Task: estimate the r2SCAN+U result for BaDy2NiO5 in Immm.
Answer: shear modulus 77 GPa and modulus of elasticity in tension 198 GPa

Task: estimate the DFT-r2SCAN result for RhScGe in P-62m.
Answer: shear modulus 79 GPa and modulus of elasticity in tension 202 GPa